At the LAK on r2SCAN geometries level, an O atom (bonded to 1 In and 2 Zn at 1.91 to 2.09 Å) in amorphous oxide with a metal composition of In:Ga:Zn = 3:1:1 (no defects, quench #8) (remark: such values missed their lab check; a learned potential made the glass) shows an oxygen-17 quadrupolar coupling C_Q of 4.48 MHz.

At the ωB97M-V//ωB97X-D3(BJ) level, the reactant complex of the gas-phase addition Nb((CH3)3CN)(N(CH3)2)3 + CH3OH → Nb((CH3)3CNH)(N(CH3)2)3(CH3O) (singlet) (remark: not checked against measurements) shows a H(298 K) − ΣH(free reactants, 298 K) of -27.9 kJ/mol.

According to HSE06, near-interface C_Si in SiO2/4H-SiC (polar faces) (interface 2 between 4H-SiC (C face, (000-1)) and amorphous SiO2, 1.3 Å into the SiO2, 4 O nearest neighbours) (remark: one site in one model; involves a charge that breaks a bond of the interface's own; this method missed its lab check) has a Hubbard U of the defect level, U_eff, with q = 0 as the middle charge state of 2.74 eV.

At the rev-vdW-DF2 level, the CHCHCCCHCHC adsorbate on Ir(100) shows a nearest surface Ir distance from adsorbate C of 1.91 Å and a max. C-C bond length (adsorbate) of 1.48 Å.